DFT results

When Li2MnN2 [P-3m1] is calculated with r²SCAN, the number of 3d electrons per manganese atom in filled states is 5.0, the centroid of the occupied Mn 3d PDOS (E_VBM = 0) is -3.29 eV, the number of 2p electrons per nitrogen atom in filled states is 4.5 and the centroid of the occupied N 2p PDOS (E_VBM = 0) is -3.00 eV.
When Pd2PtSb4 [C2/m] is calculated with r²SCAN, the unscreened Drude plasma frequency ħω_p is 4.92 eV, the minimum unscreened ħω_p over polarizations is 3.68 eV, the lowest volume plasmon energy Ep is 16.43 eV, the quasi-static Q_LSPR (−ε1/ε2) at 633 nm is 0.30, the opaque-surface solar absorptance α_sol is 34 % and the light transmittance τv of a 10 nm layer is 19 %.
When ScTi5Fe6 [Immm] is calculated with r²SCAN, the mean atomic volume is 13.0 Å^3/atom.
When Ag8Au2Sn [C2/m] is calculated with r²SCAN, the elastic stiffness C11 is 146 GPa, the elastic stiffness C12 is 95.7 GPa, the elastic stiffness C13 is 72.1 GPa, the elastic stiffness C22 is 123 GPa, the elastic stiffness C23 is 95.2 GPa and the elastic stiffness C33 is 146 GPa.
We ran r2SCAN+SOC on C2H18F6N8O2Si [P-1] and found that its hole-band spin splitting is 0.00 meV, its coefficient α of the SOC-induced valence-band spin splitting is 0.00 eV Å, its spin-splitting energy ΔE (CB) is 0.00 meV and its spin-splitting strength α in the conduction band is 0.00 eV Å.
We ran r²SCAN on Ba4SrAu5 [P4/mmm] and found that its mean atomic volume is 30.8 Å^3/atom.
When Cs2AgNdI6 [P-3m1] is calculated with r2SCAN+rVV10 (remark: 4f levels left out), the E above hull is 5 meV atom⁻¹, the crystal density is 4.95 g cm⁻³ and the SOC-corrected formation energy is -1.440 eV/atom.
When Ca5VN5 [Pbcm] is calculated with r²SCAN, the E above hull is 0.0 meV atom⁻¹, the cohesive energy (E_coh) is 4.83 eV/atom and the crystal density is 3.18 g cm⁻³.